| Compound | Space group | Functional | Result |
|---|---|---|---|
| Sb6O5F8 | P1, #1 | r2SCAN+rVV10 shifted to the HSE06 gap | RI (λ = 589 nm, close to the ac-plane normal) 1.87; refractive index (589 nm, 11° from c) 1.88; n (λ = 589 nm, E nearly ⊥ bc) 1.97 |
| Bi2Ag3K2Cs | R-3m, #166 | r2SCAN+rVV10 | shear elastic modulus 12.1 GPa; Young's modulus E 30.6 GPa; Poisson's ratio 0.26; density 6.03 g/cm^3; bulk modulus 21.5 GPa; elastic anisotropy (universal index) 0.49 |
| Ga2V2Ta | C2/m, #12 | r2SCAN | Ga 4p PDOS per atom integrated over occupied states 2.4; E_F-referenced center of mass of the occupied Ga 4p partial DOS -3.22 eV |
| Sc4Zr2N3S3 | C2/c | r2SCAN | avg. Bader vol. (Sc) 9.7 Å^3; avg. Bader vol. (Zr) 13.0 Å^3; avg. Bader vol. (N) 14.4 Å^3; avg. Bader vol. (S) 22.0 Å^3 |
| In5ZnMg4 | P-1, #2 | r2SCAN | shortest Mg–In distance 3.03 Å; shortest Zn–In distance 3.09 Å |
| Cu2AgO4 | I41/a, #88 | r2SCAN | V_zz at the Ag nucleus -8.25 ×10²¹ V/m²; electric field gradient asymmetry η at the silver nucleus 0.00; V_zz at the Cu nucleus -5.08 ×10²¹ V/m²; electric field gradient asymmetry η at the copper nucleus 0.23; unsigned quadrupole coupling constant (QCC) of Cu 27.0 MHz; highest ν_NQR(Cu) 13.6 MHz |
| InIr2Ti6 | C2/m, #12 | r2SCAN | avg. Bader vol. (Ti) 12.5 Å^3; avg. Bader vol. (Ir) 24.1 Å^3; avg. Bader vol. (In) 23.0 Å^3 |
| C5H4NI | Fdd2, #43 | r2SCAN+rVV10 | average electron effective mass 1.80 m_e |